Within LAK on r2SCAN geometries, an O atom (bonded to 1 In, 1 Ga and 2 Zn; 3.25 Å from the defect) at an O vacancy holding two H (charge 0; as one H on metal and a hydroxyl; the missing O was bonded to 3 In; nearest metals In at 2.0 Å, In at 2.1 Å, In at 2.3 Å, Zn at 3.0 Å and Zn at 3.2 Å) in amorphous-phase InGaZnO4 (remark: such values missed their lab check; a learned potential made the glass; it may ionize in a larger cell; includes a lasting rearrangement of the glass) is found to have a ¹⁷O quadrupole coupling constant (C_Q) of 1.53 MHz. An O atom (bonded to 2 In and 2 Zn; 3.58 Å from the defect) at an O vacancy holding one H (charge +1; as H on metal; the missing O was bonded to 2 In and 2 Zn; nearest metals Zn at 1.9 Å, In at 2.1 Å, In at 2.3 Å, Zn at 2.9 Å and Zn at 3.5 Å) in amorphous indium-zinc oxide (1:2 In:Zn) was studied in r2SCAN (remark: such values missed their lab check; a learned potential made the glass), where its ¹⁷O quadrupole coupling constant (C_Q) equals 2.62 MHz and its asymmetry ηQ of the quadrupole coupling tensor equals 0.77. An O atom (bonded to 3 In and 1 Zn at 2.06 to 2.18 Å) in amorphous InGaZnO_x (In/Ga/Zn molar ratio 4/2/3) (melt-quench model no. 6, without defects) was studied in r2SCAN (remark: such values missed their lab check; a learned potential made the glass), where its ¹⁷O quadrupole coupling constant (C_Q) equals -3.07 MHz and its asymmetry ηQ of the quadrupole coupling tensor equals 0.89. An O atom (bonded to 1 In and 2 Ga at 1.85 to 2.17 Å) in amorphous indium-gallium oxide (1:2 In:Ga) (melt-quench model no. 1, without defects) was studied in r2SCAN (remark: such values missed their lab check; a learned potential made the glass), where its ¹⁷O quadrupole coupling constant (C_Q) equals 6.17 MHz and its asymmetry ηQ of the quadrupole coupling tensor equals 0.06. An O atom (bonded to 1 Ga and 3 Zn; 3.10 Å from the defect) at an O vacancy holding two H (charge 0; as two H on metals; the missing O was bonded to 1 Ga and 3 Zn; nearest metals Zn at 2.0 Å, Zn at 2.1 Å, Ga at 2.6 Å, Zn at 2.8 Å and Zn at 3.3 Å) in amorphous InGaZnO_x (In/Ga/Zn molar ratio 1/3/6) was studied in LAK on r2SCAN geometries (remark: such values missed their lab check; a learned potential made the glass), where its ¹⁷O quadrupole coupling constant (C_Q) equals 3.27 MHz. An O atom (bonded to 4 In at 2.15 to 2.29 Å) in amorphous indium-gallium oxide (3:1 In:Ga) (melt-quench model no. 3, without defects) was studied in r2SCAN (remark: such values missed their lab check; a learned potential made the glass), where its ¹⁷O quadrupole coupling constant (C_Q) equals 4.74 MHz and its asymmetry ηQ of the quadrupole coupling tensor equals 0.38. Within HSE06 on r2SCAN geometries, an O atom (bonded to 1 In and 2 Zn; 3.31 Å from the defect) at an O vacancy (charge +2; the missing O was bonded to 1 In and 3 Zn; nearest metals Zn at 2.0 Å, Zn at 2.2 Å, Zn at 2.5 Å, In at 2.6 Å and Zn at 3.4 Å) in amorphous indium-zinc oxide (1:1 In:Zn) (remark: such values missed their lab check; a learned potential made the glass) is found to have a ¹⁷O quadrupole coupling constant (C_Q) of 5.24 MHz. Within HSE06 on r2SCAN geometries, an O atom (bonded to 4 In at 2.17 to 2.27 Å) in amorphous In2O3 (defect-free, quenched sample 1) (remark: such values missed their lab check; a learned potential made the glass) is found to have a ¹⁷O quadrupole coupling constant (C_Q) of 4.23 MHz.